Calculated properties

According to r²SCAN+rVV10 with HSE06 band edges, hexagonal GaN(0001)A on hexagonal BN(0001) has a VBM of the film relative to the substrate of -1.23 eV and a CBM of the film relative to the substrate of -3.55 eV. At the r2SCAN meta-GGA level, a film of ReTc on amorphous SiO2 (remark: a learned potential made the glass) shows an EWF of 4.15 eV, a workfunction of the detached gate metal of 4.18 eV and a work of adhesion Wad for rigid separation of 1.37 J m-2.